r²SCAN0 gives rhombohedral SrGeS₂O₈ (space group R3̄m, rhombohedral) a computed energy band gap of 6.16 eV.
r²SCAN+rVV10 predicts that monoclinic GeSe₃ (space group P2₁/m, monoclinic) (remark: doubtful: the gap is so narrow that the bands may be crossed or inverted) has a computed energy band gap of 0.05 eV. In the lab, GeSe3 (amorphous) shows an optical gap of 2.12 eV (film, evaporated, annealed at 250 C, Tauc plot).
HSE06 hybrid DFT predicts that orthorhombic barium silicide (biaxially strained by -0.75% in the (010) plane) has a computed energy band gap of 1.35 eV. In the lab, unstrained BaSi2 (orthorhombic BaSi2 type, Pnma) shows a band gap of 1.3 eV (300 K, indirect).
PBEsol+DMFT predicts that tetragonal VIr₃ (space group I4/mmm, tetragonal) has a computed energy band gap of 0.00 eV.
r²SCANh gives rhombohedral In₃Al₂As₂Sb₃ (space group R3m, rhombohedral) (biaxially strained by -2% in the (0001) plane) a computed energy band gap of 0.26 eV.
HSE06 hybrid DFT gives tetragonal Sr₄In₃AuN₄ (space group I4mm, tetragonal) (biaxially strained by +0.75% in the (001) plane) a computed energy band gap of 0.00 eV.
HSE06 hybrid DFT predicts that rhombohedral AuSnBi (space group R3̄m, rhombohedral) has a computed energy band gap of 0.00 eV.
HISS gives monoclinic Y₂Mn₂Ga₂B (space group C2/m, monoclinic) (biaxially strained by -1% in the (100) plane) (remark: doubtful: it relaxed to a cell whose proportions differ from the given one's by over 8%) a computed energy band gap of 0.00 eV.
GLLB-SC gives hexagonal Sb₂Si₃S₉ (space group P6₃/m, hexagonal) a computed energy band gap of 3.44 eV.
PBE0 gives ScGe3O6H3 (space group R3m) a computed energy band gap of 3.76 eV.
HSE06 hybrid DFT predicts that monoclinic Zn₂MoO₄ (space group C2/c, monoclinic) (under uniaxial strain of +2.4% in the [010] direction, other dimensions fixed) has a computed energy band gap of 1.19 eV.
HSE06+D3 predicts that SbN9 (space group R-3) has a computed energy band gap of 3.90 eV.
DFT (PBEsol) predicts that trigonal Ga₄NP₂As (space group P3m1, trigonal) (P = 7.5 GPa) has a computed energy band gap of 0.00 eV.
GW (G0W0@r²SCAN) predicts that monoclinic scandium trichloride (space group P2₁/c, monoclinic) (P = 8 GPa) has a computed energy band gap of 4.84 eV.
HSE06+D3 gives monoclinic Ge₃As₂Sb (space group C2/m, monoclinic) (biaxially strained by +1.5% in the (001) plane) a computed energy band gap of 0.70 eV.
r2SCAN meta-GGA gives orthorhombic BaCd₂ (space group Cmmm, orthorhombic) (using the BaAg₂ cell parameters) a computed energy band gap of 0.00 eV.